Al(C2H5)2(acac) adsorbed on Al/Cu-terminated η2-CuAl(001) (axes b < c < a), acac: acetylacetonate by detailed balance with unit sticking on r²SCAN+rVV10//rev-vdW-DF2 (remark: the same calculation in rev-vdW-DF2 missed its lab check on binding energies) => log10(k$_{des}$/s⁻¹) at 200 °C -5.0, log10(k$_{des}$/s⁻¹) at 300 °C -0.5, log10(k$_{des}$/s⁻¹) at 400 °C 2.6
RuCl2(CO)3 adsorbed on RuAl(110) exposing both Al and Ru atoms by detailed balance with unit sticking on r²SCAN+rVV10//rev-vdW-DF2 (remark: the same calculation in rev-vdW-DF2 missed its lab check on binding energies; the slab's lower magnetic state isn't used) => log10(k$_{des}$/s⁻¹) at 200 °C -39.5, log10(k$_{des}$/s⁻¹) at 300 °C -29.2, log10(k$_{des}$/s⁻¹) at 400 °C -22.0